compound; symmetry; case; method; remark; result
tetragonal Co₅CuAl₄; P4/mmm, #123; with the lattice vectors of Ir₅CuAl₄; DFT (LDA); -; net spin moment 0.1 μB per atom
rock-salt neptunium monosulfide; -; (001) in-plane biaxial strain of +2.4%; DFT-PBEsol; without LO-TO splitting; highest phonon wavenumber at q = 0 (without LO–TO splitting) 313 cm^-1